Simulation summary

Task: estimate the PBE0-D3(BJ) result for gaseous Al(N(CH3)2)2(EtCp).
Answer: molecular dipole 1.29 D, ε_HOMO -5.54 eV, theoretical E_LUMO − E_HOMO 5.30 eV, zero-point correction 802.4 kJ/mol and standard molar entropy S°_m(298 K) 544 J/(mol K)

Task: estimate the DFT-PBEsol result for W impurity in the Σ5 (001) twist GB of bcc Mo (one solute atom per 0.99 nm²) (remark: only its sign in r2SCAN was checked against measurements).
Answer: Rice-Wang strengthening energy per solute atom (positive = strengthening, negative = embrittling), solute in its most stable site on either fracture surface -0.01 eV

Q: What does r2SCAN with semicore states give for a Ga atom (bonded to 4 O at 1.84 to 1.88 Å) in low-density amorphous InGaZnO₄ (5.24 g/cm³) (defect-free, quenched sample 2) (remark: such values missed their lab check; a learned potential made the glass)?
A: The ⁷¹Ga quadrupole coupling constant (C_Q) is 19.9 MHz.

Q: What does DD-PBE0 give for N on O's site in amorphous In-Ga-Zn oxide (In:Ga:Zn = 2:1:3) (at an O site originally bonded to In at 2.05 Å, Zn at 2.16 Å, In at 2.28 Å, In at 2.29 Å) (remark: a learned potential made the glass; not checked against measurements, and a related check on crystals missed; one site in one model)?
A: The transition level (+1/−1) below E_c is 0.84 eV and the transition level (+1/−1) above E_v is 2.06 eV.

Task: estimate the ωB97M-V//ωB97X-D3(BJ) result for gaseous BH(NH2) (name: amidohydridoboron) (remark: not checked against measurements; more diffuse functions might bind the anion more; the ion is at best metastable).
Answer: EA_adiab -0.11 eV and negative-ion vertical detachment energy 0.12 eV

Task: estimate the DFT-HSE06 result for C incorporated on the Si sublattice in β-silicon nitride (P6₃/m, no. 176) (charge -3, spin 1/2, about C1 symmetry, nucleus: Si with 4 N at 1.71 to 2.13 Å and 1 C at 1.94 Å, 1.94 Å from the atom with the most spin) (remark: this charge is never the stable one; the isotropic part lacks core polarization).
Answer: A_iso(²⁹Si) 28.2 MHz and anisotropic ²⁹Si hyperfine constant b (A∥ = a + 2b) 1.61 MHz

Q: What does DFT-r2SCAN give for cubic In₂O₃ (space group Ia-3) in which Al replaces 1.56% of the In atoms (4.8×10²⁰ cm⁻³) (periodic array of neutral dopants, site beside 6 O, at the undoped r2SCAN lattice, site symmetry -3, no spin-orbit coupling) (remark: not checked against measurements; another form is close in energy, and other methods may prefer it)?
A: The doped-to-undoped conduction band velocity ratio at the filling level for one electron per dopant, corrected for supercell band folding is 0.99, the conduction-band spectral weight after unfolding, at the energy one electron per impurity atom would reach is 99 %, the projection of the conduction band onto Al atoms at the Fermi energy for one electron per dopant atom is 0.2 % and the conduction-band character from the original atom on the dopant site before substitution, at the one-electron-per-dopant Fermi level is 0.9 %.

Task: estimate the DFT-r2SCAN result for zinc-blende SiC (3C, F-43m) with 3.12% Al substitution on the Si sublattice (1.5×10²¹ dopants/cm³) (periodic array of neutral dopants, at the undoped r2SCAN lattice, no spin-orbit coupling) (remark: not checked against measurements).
Answer: valence band maximum relative to the Fermi level 0.138 eV and E_CBM − E_F 1.844 eV

Task: estimate the DFT-HSE06 result for an N vacancy near the interface of Si3N4 on Si(001) (0.1 Å into the Si from interface 1, total charge +1, reaction: among the atoms of the N vacancy + H2, a step that breaks H-H and forms Si-H and Si-H) (remark: one path at one site in one model; not checked against measurements).
Answer: reaction energy -1.96 eV

Q: What does optB88-vdW//r2SCAN+rVV10 give for an inhibitor layer of bis(dimethylamino)dimethylsilane (bound by SiMe2(NMe2)2 → SiC6H17N2* + ½ H2) on bare Pt(111) (1.67 nm² cell) (remark: r2SCAN+rVV10 missed its lab check on layers' densities and losses)?
A: The reaction energy per added molecule from 0 to 0.6 per nm² is -1.76 eV.

Q: What does rev-vdW-DF2 give for the reaction SiCl4* → SiCl3* + Cl* on Si-terminated Mo3Si(110) (remark: not checked against measurements)?
A: The ΔE_r (each adsorbed species calculated separately) is -1.21 eV.

Task: estimate the scalar-relativistic Hartree-Fock result for an isolated pair of neutral Sb and Te atoms (lowest electronic state found, relative to the separate atoms) (remark: not checked against measurements).
Answer: interatomic potential at 0.8 Å 779.3 eV, interatomic potential at 0.9 Å 498.7 eV, interatomic potential at 1 Å 317.5 eV, interatomic potential at 1.1 Å 204.9 eV, interatomic potential at 1.2 Å 135.0 eV and interatomic potential at 1.3 Å 90.74 eV

Q: What does rev-vdW-DF2 give for atomic H adsorbed on bare Ir(111) (coverage 0.98 per nm²) (remark: the same calculation in r2SCAN+rVV10 missed its lab check)?
A: The adsorption energy, defined as E(adsorbate/surface) − E(surface) − E(free adsorbate) is -2.86 eV and the adsorption energy with respect to 1/2 H₂(g) is -0.43 eV.

Task: estimate the r2SCAN with HSE06 band edges result for In on Ge's site in α-quartz GeO2 (P3121) (with the pure elements as reservoirs) (remark: not converged with the cell's size; not checked against measurements).
Answer: formation energy with the Fermi level at midgap 2.55 eV and stable charge state q at midgap E_F -1 e

Task: estimate the rev-vdW-DF2//r2SCAN+rVV10 result for the reaction GaCl(g) → GaCl* (adsorption of a growth species) on clean (10-10) face of AlN (1.23 nm² cell) (remark: not checked against measurements).
Answer: ΔE_ads (negative when energetically favorable) -2.41 eV

Q: What does r2SCAN+rVV10 give for a free-standing (001) film of 6 cation layers cut from polar orthorhombic (Pca21) Hf0.5Zr0.5O2 (polar axis c, Hf and Zr in alternate planes, 1×2 cell, with 1 × (O²⁻ added on the positive face and O²⁻ taken off on the negative face) per 53 Å² cell) (remark: not checked against measurements; it may have no barrier to the lower form; only metastable)?
A: The ⟨M–O⟩ bond length of 2-coordinated O at the negative polar (P⁻) termination is 1.97 Å, the mean Bader charge on O atoms coordinated to 2 cations on the negatively poled surface is -1.23 e, the ⟨M–O⟩ bond length of 3-coordinated O at the negative polar (P⁻) termination is 2.15 Å, the mean Bader charge on O atoms coordinated to 3 cations on the negatively poled surface is -1.35 e, the ⟨M–O⟩ bond length of 4-coordinated O at the negative polar (P⁻) termination is 2.28 Å and the mean Bader charge on O atoms coordinated to 4 cations on the negatively poled surface is -1.35 e.

Task: estimate the r2SCAN with spin–orbit coupling result for monoclinic YNi₂B₂ (C2/c, no. 15) (r2SCAN structure, axes b < c < a).
Answer: average Fermi velocity 3.79 ×10⁵ m/s

Q: What does ωB97X-D3(BJ) give for the transition state for H₂O + Si(NH₂)₄ → NH₃ + Si(OH)(NH₂)₃ in the gas phase (singlet path; second reactant: a molecular model of an amino group; surface modeled: silicon nitride)?
A: The length of the breaking H–O bond is 1.28 Å, the Mayer bond order (MBO) of the H–O bond being broken is 0.42, the length of the breaking Si–N bond is 1.87 Å, the Mayer bond order (MBO) of the Si–N bond being broken is 0.82, the bond-forming H···N distance is 1.21 Å and the Mayer bond order of the forming H-N bond is 0.54.

Q: What does LAK on r2SCAN geometries give for an O atom (bonded to 1 In and 3 Zn at 1.91 to 2.26 Å) in amorphous In-Ga-Zn oxide (In:Ga:Zn = 1:1:2) (defect-free, quenched sample 5) (remark: such values missed their lab check; a learned potential made the glass)?
A: The ¹⁷O quadrupole coupling constant (C_Q) is 2.15 MHz.

Task: estimate the scalar-relativistic r2SCAN result for a single gas-phase pair of neutral Mg and Cl atoms (lowest electronic state found, spin-unrestricted).
Answer: N↑ − N↓ at 1.5 Å separation 1, N↑ − N↓ at 1.6 Å separation 1, N↑ − N↓ at 1.8 Å separation 1 and N↑ − N↓ at 2 Å separation 1

Q: What does HSE06//r2SCAN+rVV10 give for the reaction 1/2 H2(g) → H(surface) on H adsorbed on clean InP(110), coverage 8.2 nm⁻² (1.47 nm² cell) (remark: r2SCAN+rVV10 missed its lab check on metals)?
A: The average ΔE of reaction over the coverage range from zero to the present coverage is -0.23 eV and the incremental reaction energy, averaged from 5.4 per nm² up to this coverage is -0.28 eV.

Task: estimate the PBE0-D3(BJ)//ωB97X-D3(BJ) result for the gas-phase dissociative ionization e⁻ + IrCp(CO)(NH3) → IrCp(NH3) + CO⁺ + 2 e⁻ (remark: not checked against measurements).
Answer: reaction threshold energy from thermochemistry at 0 K 17.02 eV

Q: What does transition-state theory on PBEsol with r2SCAN+rVV10's prefactor give for a Pt adatom on Rh(100) (remark: the same calculation in r2SCAN+rVV10 missed its lab check on barriers)?
A: The Γ_hop per path in the easiest direction at 25 °C is 4.7e-06 s⁻¹, the Γ_hop per path in the easiest direction at 100 °C is 0.017 s⁻¹, the Γ_hop per path in the easiest direction at 250 °C is 180 s⁻¹ and the Γ_hop per path in the easiest direction at 400 °C is 32000 s⁻¹.

Q: What does PBE0-D3(BJ) give for the gas-phase reaction MoO(NEtMe)4 → MoO(NEtMe)3 + NEtMe (remark: not checked against measurements)?
A: The bond strength as the dissociation enthalpy at T = 298 K is 138.4 kJ/mol and the reaction entropy at 298 K and 1 bar is 238 J/(mol K).

Task: estimate the scalar-relativistic r2SCAN result for a single gas-phase pair of neutral Mg and W atoms (lowest electronic state found).
Answer: energy separation of the two lowest-lying electronic configurations found at an internuclear distance of 1.5 Å 0.60 eV, energy separation of the two lowest-lying electronic configurations found at an internuclear distance of 1.6 Å 0.09 eV, energy separation of the two lowest-lying electronic configurations found at an internuclear distance of 2 Å 0.47 eV and energy separation of the two lowest-lying electronic configurations found at an internuclear distance of 2.2 Å 0.88 eV

Q: What does DFT-r2SCAN give for Si on As's site in zinc-blende GaAs (F-43m) (charge -1, Td symmetry, local vibrational mode: the only one, 3-fold degenerate)?
A: The Δω_harm (²⁸Si→³⁰Si at defect Si) is -10.5 cm-1.

Task: estimate the rev-vdW-DF2 result for the band of the Si-B stretch of B bonded to two Cl and Si (mixed with the symmetric B-Cl stretch of Cl bonded to B; one mode per cell) at the reacting site after the step Si-H* + BCl3 → Si-BCl2* + HCl on dimerized Si(100) slab (2×1 reconstruction, one terminal H per dimer atom) (1.2 nm² cell) (remark: the product may have lower forms).
Answer: harmonic frequency 840 cm-1

Q: What does DD-PBE0 on HSE06 geometries give for Cu incorporated on the Ti sublattice in anatase titania (charge +2, spin 5/2, about Cs symmetry, nucleus: Ti with 6 O at 1.83 to 2.32 Å, 3.33 Å from the atom with the most spin) (remark: a lower, rearranged state exists)?
A: The Voronoi atomic spin population ρ is -0.037 electrons.

Task: estimate the DFT-HSE06 result for S incorporated on the O sublattice in monoclinic zirconium oxide (P2₁/c, no. 14) (in its lowest form at each charge) (remark: not checked against measurements).
Answer: relaxation volume (charge state -1, electron reservoir at the VBM) 5.8 Å^3 and relaxation volume (charge state -1, electron reservoir at the CBM) 6.4 Å^3

Task: estimate the LAK on r2SCAN geometries result for an O atom (bonded to 2 In and 2 Zn; 2.73 Å from the defect) at interstitial H (charge -1; as H on metal; nearest metals Zn at 1.6 Å, In at 1.9 Å, In at 2.4 Å, In at 3.1 Å and In at 3.2 Å) in a-InGaZnO (In:Ga:Zn = 4:2:3) (remark: such values missed their lab check; a learned potential made the glass; usually not the lowest form at this charge; includes a lasting rearrangement of the glass).
Answer: ¹⁷O quadrupole coupling constant (C_Q) 2.78 MHz

Q: What does CCSD(T)//PBE0-D3(BJ) give for the gas-phase reaction [BMe2(NH2)]2 → 2 BMe2(NH2) (remark: not checked against measurements)?
A: The reaction enthalpy for dissociation at 298 K is 49.4 kJ/mol.

Q: What does DFT (LDA) give for vacancy-compensated Mg-doped Pca2₁ Hf₀.₅Zr₀.₅O₂, Mg on 3.12% of cation sites and vacancies on 1.56% of O sites (clamped to the polar phase's (001) plane at -2% biaxial strain, in its own lowest orientation, one quasi-random Zr16Hf15MgO63 cell) (remark: not checked against measurements)?
A: The energy difference from the polar Pca2_1 film, E − E_film(Pca2_1) is -25.5 meV per formula unit.